1. trigonal Te (0001) [P3_121], 8.0 Å thick film: DFT-PBE work function 4.64 eV; vs experiment: Te (P3121): work function 5 eV (photoelectric)